Computed values

The (11-20) surface of SrPbF4 in R-3m (6.2 Å film) was studied in GGA-PBEsol, where its conduction band minimum below the vacuum level equals 1.42 eV. Within GGA-PBE, the (001) face of pyrite-type HAlO2 (11.9-Å-thick slab) is found to have a conduction band minimum below the vacuum level of 2.65 eV. The (11-20) face of GaIn4As5 in R3m, rhombohedral (4.2-Å-thick slab) was studied in WC, where its conduction band minimum below the vacuum level equals 3.51 eV. The (100) face of Li3Cl2I in I4/mmm, tetragonal (5.8-Å-thick slab) was studied in HSE (remark: doubtful: the cell's symmetry or starting geometry may have kept it from a lower structure), where its conduction band minimum below the vacuum level equals 1.87 eV. Within GGA-PBE, the (100) face of AlGa2PAs2 in I-4m2, tetragonal (4.0-Å-thick slab) is found to have a conduction band minimum below the vacuum level of 3.72 eV. Within GGA-PBE, a 2D sheet of HfSSe in P3m1, trigonal (1-layer-thick film) (remark: doubtful) is found to have a conduction band minimum below the vacuum level of 5.19 eV. Within GGA-PBE, the (11-20) face of PbFCl in P63/mmc, hexagonal (8.5-Å-thick slab) is found to have a conduction band minimum below the vacuum level of 3.00 eV. Within GGA-PBEsol, the (11-20) face of NbTaNa2O6 in R-3, rhombohedral (5.5-Å-thick slab) is found to have a conduction band minimum below the vacuum level of 2.56 eV. Within HSE06@PBE, the (10-10) surface of Mg2CdZn3O6 in P31m (14.9 Å film) is found to have a conduction band minimum below the vacuum level of 4.04 eV. The (110) face of SnPbTe2 in P4/mmm, tetragonal (6.4-Å-thick slab) was studied in GGA-PBEsol, where its conduction band minimum below the vacuum level equals 3.43 eV. Experiment gives Y2O3 (Ia-3) an electron affinity of 1.84 eV. Within GGA-PBE, the (0001) face of Y2O3 in R-3c, rhombohedral (10.0-Å-thick slab) is found to have a conduction band minimum below the vacuum level of 1.26 eV. A 2D sheet of α-PtO2 in P-3m1, trigonal (2-layer) was studied in r2SCAN+D3(BJ), where its conduction band minimum below the vacuum level equals 5.46 eV. The (11-20) surface of InGaNSb in P3m1 (7.8 Å film) was studied in GGA-PBEsol, where its conduction band minimum below the vacuum level equals 4.37 eV. As measured, GaSe (phase not stated) has an electron affinity of 3.35 eV. Within HSE, a 2D sheet of 2H β-GaSe (4-layer) is found to have a conduction band minimum below the vacuum level of 3.68 eV. Within GGA-PBEsol, the (100) face of LuLaS3 in P21/m, monoclinic (20.6-Å-thick slab) is found to have a conduction band minimum below the vacuum level of 3.69 eV. A sheet of InTe in R3m (3 layers) was studied in vdW-DF-cx (remark: doubtful), where its conduction band minimum below the vacuum level equals 4.15 eV. In the lab, Nb2O5 (phase not stated) shows an electron affinity of 4.33 eV. Within GGA-PBE, the (110) face of R-Nb2O5 in C2/m, monoclinic (3.7-Å-thick slab) is found to have a conduction band minimum below the vacuum level of 4.13 eV. Experiment gives ZrO2 (phase not stated) an electron affinity of 2.4 eV. The (001) face of anatase-type ZrO2 (13.3-Å-thick slab) was studied in GGA-PBE, where its conduction band minimum below the vacuum level equals 2.76 eV. The (010) surface of Li2ScBiS4 in C2/m (5.7 Å film) was studied in SCAN, where its conduction band minimum below the vacuum level equals 4.38 eV. The (010) face of Ti2N2O in Cc, monoclinic (10.2-Å-thick slab) was studied in GGA-PBEsol, where its conduction band minimum below the vacuum level equals 4.71 eV. The (11-20) face of Si2GeSn in P3m1, trigonal (4.0-Å-thick slab passivated with hydrogen) was studied in GGA-PBEsol, where its conduction band minimum below the vacuum level equals 2.95 eV. Within GGA-PBEsol, the (001) face of NbYO4 in P21, monoclinic (10.6-Å-thick slab) (remark: doubtful) is found to have a conduction band minimum below the vacuum level of 1.15 eV. The (11-20) face of BAlN2 in P3m1, trigonal (4.3-Å-thick slab) was studied in GGA-PBEsol, where its conduction band minimum below the vacuum level equals 3.14 eV. Within GGA-PBEsol, the (11-20) surface of CdZnO2 in R3m (8.4 Å film) is found to have a conduction band minimum below the vacuum level of 4.96 eV.